Simulation summary

When the (401̄) face of monoclinic MnGe₂Se₄ (C2/m, #12) is calculated with r²SCAN+rVV10, the surface energy per unit area is 0.25 J/m^2.